Simulation summary

r2SCAN-L run on A15 Mo3Ge, W substitutional on Mo, doped with 16.7% tungsten finished: density of states within about 0.4 eV of the Fermi level = 0.502 states/eV per atom
GGA-PBEsol run on Ca4Sn2S3O5 [#6] finished: mean electron effective mass = 0.31 electron masses
HSE run on BeZnS2 [#26] finished: mean electron effective mass = 0.38 electron masses
HSE run on KHg4Bi3 [#123] finished: density of states within about 0.4 eV of the Fermi level = 0.297 states/eV per atom